Computed values

At the RPBE level, a (110) film of ordered Sc0.5Al0.5N (roughly 8 Å in thickness, corresponding to a {100} face of the cubic parent) shows a calculated band gap of 1.4 eV. At the DFT (PBEsol) level, SrTiO3 (R3m) shows a calculated band gap of 1.9 eV. Experimentally, SrTiO3 (perovskite, Pm-3m) has a band gap of 3.3 eV. According to DFT (PBEsol), the (001) surface of GeSb (Fm-3m) (5.7 Å film) has a calculated band gap of 0.0 eV. At the r2SCAN meta-GGA level, the AuCuSnBi (11-20) surface (P3m1) (slab thickness = 6.5 Å) shows a calculated band gap of 0.0 eV.